DFT results

compound; case; functional; remark; Bader charge of Br (ground state) [e]; Bader charge of Br (with the core hole, counting its charge) [e]; adsorbate's gain of Bader electrons with the core hole (which overstates the charge transfer)
a-HfO2 (6.7 F/nm²); "Br atom (bonded to H, and to Hf of the surface; donating an H bond to F) of intact adsorbed HBr, adsorption density 0.84 nm⁻²"; r²SCAN on r²SCAN+rVV10 geometries; "one small patch, and a learned potential made the glass; the surface is metastable, as it has a lower form; at best metastable, as a reacted form is lower; a bond of the surface opens"; -0.41; 0.25; 0.21